DFT results

| Formula | Symmetry | Theory | Result |
|---|---|---|---|
| Co2Y3Ge4 | C2/m, No. 12 | r²SCAN | highest phonon frequency 282 cm-1; mean phonon frequency 161 cm-1; Debye temperature of the mean phonon frequency 309 K; widest phonon gap 8 cm-1; zero point energy 30.0 meV/atom; isochoric specific heat at 298 K 0.315 J/(g K) |
| VBa2OF6 | Cc, No. 9 | r²SCAN+U and HSE06 | elastic constant (C11) 101 GPa; elastic constant (C12) 43.5 GPa; elastic constant (C13) 40.3 GPa; elastic constant (C22) 96.9 GPa; elastic constant (C23) 48.3 GPa; elastic constant (C33) 109 GPa |